Computed values

Task: estimate the r2SCAN meta-GGA result for a Ga atom (bonded to 4 O at 1.83 to 1.86 Å) in amorphous InGaZnO4 of low density (4.75 g/cm³) (defect-free, quenched sample 7) (remark: such values missed their lab check; a learned potential made the glass).
Answer: C_Q(⁷¹Ga) 9.3 MHz and EFG tensor asymmetry 0.18

Q: What does HSE06 on r2SCAN+rVV10 geometries give for a freestanding anatase (I41/amd) TiO2 (112) slab with 6 cation layers (O adatoms bound as peroxide, 1 per 29 Å² on each surface) (remark: not checked against measurements; these methods wrongly put other TiO2 phases below rutile)?
A: The energy relative to bulk rutile (P42/mnm) and isolated O2 at 0 K is 266.8 meV per cation and the ΔE_bulk of the parent crystal vs. rutile (P42/mnm) is -91.7 meV per cation.

Q: What does GGA-PBEsol give for a N interstitial (N(i)) in 4H-SiC (4H polytype, neutral, 1 unpaired electron) (remark: from a small supercell, whose images affect the defect strongly)?
A: The d_NN(N–C) is 1.37 angstrom, the spring constant for stretching between nitrogen and the closest carbon atom is 34.9 eV/Å², the d_NN(N–Si) is 1.68 angstrom, the spring constant for stretching between nitrogen and the closest silicon atom is 23.8 eV/Å², the N–Si distance to the 2nd nearest Si atom is 1.72 angstrom and the N–Si stretching force constant for the 2nd nearest Si atom is 18.7 eV/Å².

Q: What does r2SCAN+rVV10 give for BH3(ads) on bare monoclinic-phase ZrO2(-111) (0.75 intact molecules per nm²)?
A: The closest bonding distance of adsorbate B to surface Zr is 2.75 angstrom, the closest bonding distance of adsorbate H to surface Zr is 2.14 angstrom, the closest bonding distance of adsorbate B to surface O is 1.48 angstrom and the largest adsorption-induced change in B-H bond length is 0.085 angstrom.